1. Si-Si cleavage reaction between F⁻(aq) and the SiH(SiH3)2-SiH3 cluster model of silicon, 1 further explicit water, etchant at 1 mol/L, associative path: ωB97M-V/SMD//B3LYP-D4 (remark: this method missed its lab check; with so few waters the barrier may be far off) maximum Gibbs energy rise from the reactants or any minimum to a later transition state at 25 °C 71.3 kJ/mol, common logarithm of the transition-state theory (TST) rate per bond per second in 1 molar etchant at 25 °C 0.3, log k2 (Eyring, per bond, k2 in M⁻¹ s⁻¹, 25 °C, infinite dilution) 0.3
2. amorphous In-Ga mixed oxide with a molar In-to-Ga ratio of 1:1, H atom (neighbours Ga at 1.63 Å (which has 4 O), In at 2.06 Å (5 O); nearest O at 2.52 and 2.55 Å) at an O vacancy holding two H (charge 0; as two H on metals; the missing O was bonded to 2 In and 1 Ga; nearest metals Ga at 1.7 Å, In at 2.2 Å, In at 2.2 Å, In at 3.6 Å and Ga at 3.7 Å): HSE06 on r2SCAN geometries (remark: such values missed their lab check, which had only other elements; a learned potential made the glass) electric quadrupole coupling constant C_Q of the ²H nucleus 0.071 MHz, ηQ 0.09
3. bare tetragonal SrTiO3(001), SrO-ended, ordered monolayer of the thiol C6H6S (R-SH → RS* + H*, R = phenyl, H* on a surface anion), molecules packed at 3.3 per nm², 1 to a cell: r2SCAN+rVV10 on rev-vdW-DF2 geometries (remark: this kind of calculation missed its lab check; such changes were mostly too negative) coating-induced work function change Δφ from the vacuum level shift under flat-band conditions 3.11 eV
4. gas-phase oxidative addition Rh(C2H4)(acac) + N2H4 → Rh(C2H4)(acac)(NH2)2, acac: acetylacetonate: ωB97M-V//ωB97X-D3(BJ) (remark: this method missed its lab check on activation energies; spin-contaminated) ΔH‡ (298 K, singlet path, vs. separated reactants) 52.9 kJ/mol
5. mixed adlayer of H2S, SH and H on sphalerite-structure ZnS(110), formed by adsorbing one molecule per top-layer Zn and dissociating a third of the molecules, band of the Zn-S stretch of SH bonded to Hf and Zn (mixed with the antisymmetric Hf-Cl stretch of Cl bonded to Hf; 2 modes per cell) at the reacting site after the step S-H* + HfCl4 → S-HfCl3* + HCl, cell area 1.2 nm²: r2SCAN+rVV10 (remark: not checked against measurements; the product may have lower forms) infrared band strength per cell for out-of-plane polarisation 32 km/mol
6. α-cristobalite SiO2(101) with 4.9 single silanols per nm², band of the O-H stretch of weakly hydrogen-bonded OH bonded to Hf (one mode per cell) at the reacting site after the step O-Hf(C5H5)(NMe2)(OH)* + H2O → O-Hf(C5H5)(OH)2* + HNMe2 (earlier: HfCp(NMe2)3 binds at O-H and loses NMe2 as HNMe2, then H2O replaces the grafted group's NMe2 with OH, releasing HNMe2), 1.6 nm² cell: rev-vdW-DF2 (remark: not checked against measurements; the product may have lower forms) infrared band strength per cell for out-of-plane polarisation 21 km/mol
7. amorphous In-Zn mixed oxide with a molar In-to-Zn ratio of 1:1, Zn atom (with a share of the trapped electrons; neighbours O at 1.92, 2.00 and 2.16 Å; nearest metal In at 2.63 Å; 1.57 Å from the defect) at an O vacancy with one H 4.1 Å away (charge -1; as H on metal; the missing O was bonded to 2 In and 2 Zn; the metals nearest to the vacant site are Zn at 1.6 Å, In at 1.8 Å, In at 2.5 Å, In at 3.1 Å and Zn at 3.3 Å): LAK on r2SCAN geometries (remark: such values missed their lab check; a learned potential made the glass; metals trap two of the electrons, and in HSE06 such forms are almost never as stable as charge +1; the sign means little, as η is near 1) nuclear quadrupole coupling constant C_Q of ⁶⁷Zn 21.5 MHz, ηQ 0.80
8. ZB GaAs, interstitial titanium atom (Ti_i), charge +1, spin 3/2, about Td symmetry, nucleus: As with 4 Ga at 2.39 to 2.46 Å, 5.02 Å from the atom with the most spin, mean of 4 alike: HSE06 (remark: the isotropic part lacks core polarization; in a test radical the isotropic part was over 25% off the all-electron value) ⁷⁵As A-tensor principal value closest to zero 8.17 MHz, arsenic-75 hyperfine tensor eigenvalue with the middle absolute value 10.2 MHz, ⁷⁵As A-tensor principal value A3 (ordered by increasing magnitude) 10.2 MHz
9. 4H-SiC(0001), with one OH on each top Si atom, band of the bend of OH bonded to Si (mixed with the symmetric N-C stretch of CH3 bonded to N; the 3rd highest in wavenumber of 4 such; one mode per cell) at the reacting site after the step O-H* + Hf(NMe2)4 → O-Hf(NMe2)3* + HNMe2, 1.0 nm² cell: r2SCAN+rVV10 (remark: an idealized termination; the product may have lower forms) harmonic normal-mode frequency 967 1/cm
10. SiO2/Si(110) interface, Si atom (bonded to 3 O at 1.60 to 1.62 Å and 1 Si at 2.34 Å; bonded to the added O; 1.4 Å into the amorphous SiO2 from the interface) at a Si dangling bond (backed by two O and one Si) with added O (charge -1; 1.8 Å into the amorphous SiO2 from the interface) in a stack: HSE06 ΔSCF (remark: atoms' shifts narrowly missed their lab check; one small model of the interface; the frozen core made Si's shifts 12% too large in test molecules) ΔEB(Si 2p) relative to the same atom in the defect-free system 0.33 eV
11. wurtzite GaN with Sr on 8.33% of the cation sites and Si on 8.33% of the cation sites, stress-free, one quasi-random Ga40Sr4Si4N48 cell, uniform polarization reversal through the layered hexagonal structure: PBEsol (remark: not checked against measurements) polarization switching barrier 422.6 meV per formula unit, energy of the polarization-reversed state with respect to the starting state, for a fixed dopant arrangement -0.6 meV per formula unit, ferroelectric polarization Ps along c, half of the total reversal 2P_s 130.7 μC/cm²
12. ZrO2 (polar orthorhombic Pca2₁) doped with Lu on 6.25% of the cation sublattice and charge-balanced by vacancies on 1.56% of O sites, (111) film with εxx = εyy = -2% in the film plane, one Zr30Lu2O63 SQS supercell, homogeneous reversal via space group Pbcm, O atoms traversing the cation planes: r2SCAN+rVV10 average relative displacement of anions and cations on polarization reversal 0.694 Å, anion effective charge Z_eff averaged over its displacement -2.00 e
13. amorphous In-Zn mixed oxide with a molar In-to-Zn ratio of 1:3, Zn atom (bonded to 4 O at 1.95 to 2.02 Å), sample 6, generated by quenching, no defect introduced: r2SCAN (remark: such values missed their lab check; a learned potential made the glass) nuclear quadrupole coupling constant C_Q of ⁶⁷Zn 15.1 MHz, ηQ 0.37
14. amorphous In-Zn mixed oxide with a molar In-to-Zn ratio of 2:1, O atom (bonded to 4 In at 2.14 to 2.22 Å), sample 4, generated by quenching, no defect introduced: HSE06 on r2SCAN geometries (remark: such values missed their lab check; a learned potential made the glass) ¹⁷O quadrupolar coupling constant C_Q -1.48 MHz
15. fluorinated monoclinic HfO2(-111), with 18.3 F per nm², after adding 3.1 HF per nm², one impact of a neutral 25 eV Ar atom, perpendicular incidence, path 1.60 Å from one F lying 2.5 Å below the top and 0.76 Å from a second F lying 3.6 Å below the top, slab temperature 0 K: PBEsol on r2SCAN geometries (remark: not checked against measurements; one trajectory, not a mean; too near zero to tell its sign) post-impact energy of the relaxed slab and all species leaving it, kinetic energy excluded, with respect to the original slab and the isolated projectile 0.10 eV
16. gaseous As(SMe)3, name: tris(methanethiolato)arsine: ωB97M-V//ωB97X-D3(BJ) proportion of As 4p character in the extra electron's orbital in the optimised anion structure 49 %, proportion of S 3p character in the extra electron's orbital in the optimised anion structure 38 %, r_rms (added-electron orbital, anion at its optimized geometry) 2.4 Å
17. o-Hf0.5Zr0.5O2(100)/a-SiO2 heterostructure, added F atom (bonded to 1 Hf at 1.93 Å; 0.6 Å into the amorphous SiO2 from the interface) at an O vacancy with added 2 F (charge +1; spin moment 1 μB; at the interface) in a stack: HSE06 ΔSCF (remark: atoms' shifts narrowly missed their lab check; one small model of the interface; the alloy is an ordered stand-in; the mean of any spin-split line) core-level F 1s binding energy (from the valence band maximum of orthorhombic Hf0.5Zr0.5O2, calibrated to one measured line) 680.43 eV
18. cubic Y2O3 (space group Ia-3), hafnium-vacancy pair (HfY–VY), charge -1, spin 1/2, on the Y site with 6 O at a mean 2.28 Å and the Y site with 6 O at a mean 2.28 Å, about C1 symmetry, nucleus: Hf with 6 O at 1.98 to 2.27 Å, part of the defect, 5.67 Å from the atom with the most spin: HSE06 (remark: this charge is never the stable one) integrated spin magnetization in the atom's Voronoi volume 0.000 electrons
19. amorphous SiO2 capacitor with TiN(001) electrodes and 1.7 excess O atoms per nm², Ti atom (bonded to 5 N at 2.06 to 2.15 Å and 1 O at 2.12 Å; bonded to the added O; 2.2 Å into the electrode from the electrode's outer plane) at O on N's site (in the electrode's outer plane) in a stack: LAK ΔSCF on r2SCAN geometries (remark: atoms' shifts narrowly missed their lab check; one small model of the interface) ΔEB(Ti 2p) relative to the same atom in the defect-free system 0.04 eV
20. Ru(0001), with a full layer of H in fcc hollows, C atom (in C12H31MoN4, which has no bond to the surface; bonded to 3 H and C; one of 6 alike) of reacted Mo(NtBu)2(NMe2)2 (turned into C12H31MoN4 (with H from the slab, with no bond to the surface)), coverage 0.63 per nm²: RPBE ΔSCF on r2SCAN+rVV10 geometries (remark: its lab check passed, but had no case like this; other products may be lower; the hole is probably overscreened in this small cell; a charge-transfer final state, so the main line may lie higher) C 1s binding energy (referenced to the Fermi level, calibrated to one measured line) 285.88 eV
21. cubic AlNb3 (space group Pm-3n), O at a vacancy of Nb near Nb on Al's site: LAK + defect scattering theory (remark: not checked against measurements; the lattice has imaginary phonons in one or more functionals; may not be converged with the cell's size; may depend on the cell's size) dρ_0/dc (c → 0) 59.5 μΩ cm per at.%
22. interstitial C close to the interfaces between SiO2 and both polar basal faces of 4H-SiC (model 3), amorphous SiO2 on 4H-SiC(000-1) (C face), interface no. 2, 5.0 Å from the interface into the SiO2, coordinated by 1 O + 1 Si at q = +2 and by 1 O + 2 Si at q = -2: HSE06 (remark: one site in one model; this method missed its lab check) C-13 A_iso for the atom with the most unpaired spin in the -1 charge state 50.3 MHz
23. oxidation reaction of GeH(OH)2-SiH3 (cluster representation of SiGe) at its Ge–Si bond with the aqueous H2O2/F⁻ system, multi-step oxidation pathway, 3 extra explicit waters, 1 mol L⁻¹ pre-associated etchant: ωB97M-V/SMD//B3LYP-D4 (remark: this method missed its lab check) Gibbs energy of the fifth transition state relative to the separated reactants (Ge-O forms, O-O breaks and 2 H transfers, 25 °C) 65.5 kJ/mol, ΔG(separated reactants → product complex) at 25 °C -452.9 kJ/mol
24. MoSi2 (space group I4/mmm), K on Mo's site, rich limits set by the pure elements or spontaneous vacancies, ignoring other compounds: RPBE on r2SCAN geometries (remark: not checked against measurements; may not be converged with the cell's size) defect formation energy of dissolved K, Mo-rich chemical potentials, bulk K reference 8.60 eV, defect formation energy of dissolved K, Si-rich chemical potentials, bulk K reference 7.22 eV